C14H12N2Se4 (P-1, #2), at 2 GPa by rVV10 (remark: doubtful: the gap is so narrow that the bands may be inverted) → hole mass (harmonic mean over directions) 1.968 m_e